Simulation summary

Pd₂In₃ intermetallic [P3̄m1] | r2SCAN | mean Bader charge (Pd) -0.75 e | mean Bader charge (In) 0.50 e
Li2GeWO6 [R3] | r2SCAN | mean Bader charge (Li) 0.92 e | mean Bader charge (Ge) 2.52 e | mean Bader charge (W) 3.12 e | mean Bader charge (O) -1.24 e
Sc6CSb2 [Fm-3m] | r2SCAN | mean Bader charge (Sc) 1.13 e | mean Bader charge (C) -2.37 e | mean Bader charge (Sb) -2.21 e
Mg₅Ag₂Ga₁₂ intermetallic [C2/m] | r2SCAN | mean Bader charge (Mg) 1.54 e | mean Bader charge (Ag) -0.56 e | mean Bader charge (Ga) -0.55 e
La₃Ni intermetallic [Pnma] | r2SCAN | mean Bader charge (La) 0.56 e | mean Bader charge (Ni) -1.67 e
YPdGe₂ (yttrium palladium germanide) [R3̄m] | r2SCAN | mean Bader charge (Y) 1.67 e | mean Bader charge (Pd) -0.73 e | mean Bader charge (Ge) -0.47 e
Cl₂GdI [C2/m] | r2SCAN+rVV10 | mean Bader charge (Gd) 2.03 e | mean Bader charge (I) -0.61 e | mean Bader charge (Cl) -0.71 e
Hf2FeB2 [Cmmm] | r2SCAN | mean Bader charge (Hf) 1.58 e | mean Bader charge (Fe) -0.83 e | mean Bader charge (B) -1.16 e